Computed values

* Al5P3Sb2 [#160]: HISS cell volume per atom 24 Å3/atom
* Pb4S3Te [#12]: DFT-HSE06 calculated minimum direct energy gap 1.006 eV
* NaIrSe2 [P-3m1]: DFT-PBEsol cell volume per atom 20 Å3/atom
* Cu3AuPd2 [#123]: DFT-PBEsol wavenumber of the lowest-lying optical phonon at the Brillouin zone centre (negative if imaginary) 92.11 cm⁻¹
* CuAuZn4 [#123]: PET-MAD-S 1.6 (machine-learned potential) incompressibility 103 GPa
* Cu3FeC6N6 [#162]: DFT-r2SCAN a 6.473 Å, c-axis length 7.046 Å, density 2.615 g/cm³, average distance from each atom to its closest neighbor 1.326 Å
* Be2CdS2Se [#44]: DFT-PBEsol (remark: doubtful) orientationally averaged effective hole mass (harmonic average) 0.741 m_0
* Ru3As2 [#164]: MACE-MPA-0 (machine-learned potential) wavenumber of the lowest-lying optical phonon at the Brillouin zone centre (negative if imaginary) 118.2 cm⁻¹
* Al3InN4 [#6], cell parameters taken from GaAl3N4: r2SCANh calculated minimum direct energy gap 3.782 eV
* 10H-SiC [#156], +1% (10-10) biaxial strain: DFT-r2SCAN wavenumber of the lowest-lying optical phonon at the Brillouin zone centre (negative if imaginary) 92.86 cm⁻¹, orientationally averaged electronic relative permittivity εr,∞ 6.661, orientationally averaged refractive index in the long-wavelength limit 2.581; vs expt.: unstrained SiC (phase not stated): electronic permittivity = 6.7 (table mostly at 300 K), refractive index = 2.68
* AgCuY2Sr2Se6 [#38]: r2SCAN+SOC electron effective mass m* 0.67 m_0
* Pt2CuAl [P4/mmm]: DFT-r2SCAN ρph(300 K) in the ab plane 12.41 micro-ohm cm, phonon-limited resistivity along the c axis at 300 K 9.009 micro-ohm cm, λep 0.172, 300 K electron mean free path 19.61 nm